Simulation summary

Task: estimate the DFT (r2SCAN) result for CuMnFeS4 [P4122].
Answer: formation energy -0.61 eV per atom

Task: estimate the DFT (r2SCAN) result for Sn<sub>4</sub>Pt<sub>3</sub>Rh [P2/m, no. 10].
Answer: formation energy -0.58 eV per atom

Q: What does DFT (r2SCAN) give for Pd2PtGa [P4/mbm]?
A: The formation energy is -0.48 eV per atom.

Task: estimate the DFT (r2SCAN) result for V<sub>2</sub>Ca<sub>4</sub>O<sub>9</sub> [P-3c1, no. 165].
Answer: formation energy -2.98 eV per atom

Q: What does DFT (r2SCAN) give for La3Ru2Zn4 [C2/m]?
A: The formation energy is -0.32 eV per atom.

Q: What does r²SCAN+U give for IrNiCsF<sub>6</sub> [Imma, no. 74]?
A: The formation energy is -2.21 eV per atom.

Q: What does r²SCAN+rVV10 give for LiBiMgBr6 [P-31c]?
A: The formation energy is -1.29 eV per atom.

Q: What does r²SCAN+U give for V<sub>8</sub>ZnMg<sub>3</sub>O<sub>16</sub> [C2, no. 5]?
A: The formation energy is -2.61 eV per atom.

Q: What does r²SCAN+rVV10 give for C13H10ClI2N [C2/c]?
A: The formation energy is -0.07 eV per atom.

Task: estimate the DFT (r2SCAN) result for Bi<sub>3</sub>Pd<sub>5</sub> [Cmcm, no. 63].
Answer: formation energy -0.22 eV per atom

Q: What does r²SCAN+rVV10 give for C<sub>11</sub>H<sub>10</sub>N<sub>2</sub>O<sub>4</sub> [P-1, no. 2]?
A: The formation energy is -0.35 eV per atom.

Q: What does DFT (r2SCAN) give for SnCoTiLi [F-43m, no. 216]?
A: The formation energy is -0.38 eV per atom.

Task: estimate the DFT (r2SCAN) result for ZrCa<sub>7</sub>N<sub>6</sub> [Ibam, no. 72].
Answer: formation energy -1.13 eV per atom

Q: What does DFT (r2SCAN) give for Mn<sub>3</sub>Mo<sub>3</sub>B<sub>4</sub> [Amm2, no. 38]?
A: The formation energy is -0.44 eV per atom.

Task: estimate the DFT (r2SCAN) result for ZnSiTeO<sub>6</sub> [P-31c, no. 163].
Answer: formation energy -1.78 eV per atom

Q: What does DFT (r2SCAN) give for ZnMoTi<sub>2</sub> [Fm-3m, no. 225]?
A: The formation energy is -0.18 eV per atom.

Task: estimate the r²SCAN+rVV10 result for C<sub>20</sub>H<sub>12</sub>MnN<sub>2</sub>O<sub>4</sub> [C2/c, no. 15].
Answer: formation energy -0.24 eV per atom

Q: What does DFT (r2SCAN) give for Ga<sub>4</sub>CuNi [I4/mcm, no. 140]?
A: The formation energy is -0.16 eV per atom.

Task: estimate the DFT (r2SCAN) result for Al<sub>5</sub>Sc [Cmmm, no. 65].
Answer: formation energy -0.26 eV per atom

Q: What does DFT (r2SCAN) give for CuTbS<sub>2</sub> [P2<sub>1</sub>/c, no. 14]?
A: The formation energy is -1.62 eV per atom.

Q: What does DFT (r2SCAN) give for PuHgNa<sub>2</sub>O<sub>6</sub> [Pnnm, no. 58]?
A: The formation energy is -1.70 eV per atom.

Task: estimate the DFT (r2SCAN) result for In<sub>5</sub>Bi<sub>3</sub>O<sub>12</sub> [Ia-3d, no. 230].
Answer: formation energy -1.52 eV per atom

Task: estimate the r²SCAN+rVV10 result for BaSb<sub>2</sub>Se<sub>4</sub> [P2<sub>1</sub>/c, no. 14].
Answer: formation energy -0.94 eV per atom

Q: What does DFT (r2SCAN) give for UMn<sub>3</sub>Na<sub>3</sub>Se<sub>8</sub> [R-3m, no. 166]?
A: The formation energy is -1.13 eV per atom.

Q: What does DFT (r2SCAN) give for La2Pt4Ge3P [Pm]?
A: The formation energy is -1.06 eV per atom.

Task: estimate the DFT (r2SCAN) result for Li2CuHgF6 [P21/c].
Answer: formation energy -2.26 eV per atom

Task: estimate the DFT (r2SCAN) result for AlPt<sub>5</sub>Sc [P4/mmm, no. 123].
Answer: formation energy -0.95 eV per atom

Task: estimate the DFT (r2SCAN) result for Bi<sub>2</sub>PtNiY<sub>2</sub> [Pm, no. 6].
Answer: formation energy -0.95 eV per atom

Task: estimate the r²SCAN+rVV10 result for YNH<sub>15</sub>B<sub>3</sub> [Cmc2<sub>1</sub>, no. 36].
Answer: formation energy -0.36 eV per atom

Task: estimate the DFT (r2SCAN) result for ordered Hf<sub>0.25</sub>Zr<sub>0.75</sub>Mo<sub>2</sub> [R3m, no. 160].
Answer: formation energy -0.14 eV per atom

Task: estimate the r²SCAN+rVV10 result for SnAcCsSe<sub>3</sub> [P2<sub>1</sub>/m, no. 11].
Answer: formation energy -1.52 eV per atom

Q: What does DFT (r2SCAN) give for GaInAuCa [C2/m, no. 12]?
A: The formation energy is -0.64 eV per atom.